DFT results

When a Hf atom (bonded to 6 O at 1.92 to 2.39 Å; 2.5 Å from the defect's centre; 6.1 Å into the amorphous HfO2 from the interface) at an O vacancy (charge +2; 4.2 Å into the amorphous HfO2 from the interface) in a stack of amorphous HfO$_2$/monolayer MoS$_2$ stack is calculated with HSE06 ΔSCF on HSE06+D3(BJ) geometries (remark: atoms' shifts narrowly missed their lab check; one small model of the interface; the frozen core made Hf's shifts 21% too large in test molecules), the core-level Hf 4f binding-energy shift (relative to the mean line inside the amorphous HfO2 without the defect) is 0.48 eV.
When the reaction Al* + 3 F* + 3 HCl(g) → Al vacancy + AlCl3(g) + 3 HF(g) at a top Al atom (originally bonded to 6 F) on sixfold-coordinated site on the α-AlF$_3$ (01$\bar{1}$2) surface (1.92 nm² supercell) is calculated with ωB97M-V//r2SCAN+rVV10 (remark: r2SCAN+rVV10 missed its lab check on which materials etch), the overall reaction energy per atom removed is 6.18 eV.
We ran TASK on r2SCAN geometries on BP (F-43m) with 6.25% of the P atoms replaced by Si (2.7×10²¹ cm⁻³) (periodically doped with neutral impurities, r2SCAN cell parameters from before doping, excluding SOC) (remark: not checked against measurements) and found that its Fermi level below the valence band edge (undoped host with as many holes in jellium) is 0.622 eV.
We ran r2SCAN + harmonic transition-state theory on V_O near an interface of the Al-doped HfO$_2$/SiO$_2$/Si(001) stack (0.8 Å into the amorphous SiO2 from interface 2, the first interface of SiO2 with HfO2, total charge 0, reaction: Si-Si + HF → Si-F + H-Si) (remark: one path at one site in one model; may include a change elsewhere in the stack; only H's modes are counted, with one too many at the saddle; no tunnelling; not checked against measurements) and found that its kinetic isotope effect on the forward rate, hydrogen over deuterium (at 125 °C) is 1.3, its kinetic isotope effect on the forward rate, hydrogen over deuterium (at 400 °C) is 1.1, its kinetic isotope effect on the reverse rate, hydrogen over deuterium (at 125 °C) is 0.8 and its kinetic isotope effect on the reverse rate, hydrogen over deuterium (at 400 °C) is 0.9.
When an extra La atom in amorphous Y2O3 (charge +3, mean over cells) is calculated with DFT (r2SCAN) (remark: a learned potential made the glass), the Bader charge of La (at the start of migration) is 2.08 e, the net spin moment (at the start of migration) is 0.0 μB, the distance from La to its nearest atom (at the start of migration) is 2.27 Å and the strain energy of the glass (at the start of migration) is 3.21 eV.
When Ge migration by the vacancy mechanism in TiSi (Pnma) (on Si's site, paired with a vacancy of Si, axes b < c < a) is calculated with optB86b-vdW on r2SCAN geometries (remark: not checked against measurements; activation energies built on it missed their lab check), the migration barrier (along [100]) is 2.98 eV, the upper bound on the migration barrier (in all three dimensions) is 3.01 eV and the top of the highest hop in which the guest moves (above the lowest guest-vacancy pair) is 2.59 eV.
When hafnium substituting for aluminum paired with magnesium substituting for aluminum ($\mathrm{Hf_{Al}}$–$\mathrm{Mg_{Al}}$) in alpha-alumina (R$\bar{3}$c, rhombohedral) (charge +1, spin 1/2, about C1 symmetry, nucleus: O with 3 Al at 1.84 to 2.02 Å and 1 Mg at 2.36 Å, with the most spin) is calculated with hybrid DFT (HSE06), the net p spin on the atom (in its PAW sphere) is 0.507 electrons.
We ran harmonic transition-state theory on RPBE//rev-vdW-DF2 on the MoSi$_2$(112) surface reaction MoF$_5$* → MoF$_4$* + F* (tetragonal structure, Si-terminated slab, 14.5 at./nm² of preadsorbed F) (supercell area of 1.24 nm²) (remark: the layer has a lower arrangement that the search missed; the surface itself rearranges; counts from the reactant's rearranged layer; the top may be too high, as its layer is in a higher form than the reactant's; may include a further rebuilding of the surface; may be too fast, as any rise to the separated fragments isn't counted) and found that its log10 of the reaction probability per collision from the gas (300 °C, if the layer doesn't block it) is -35.8.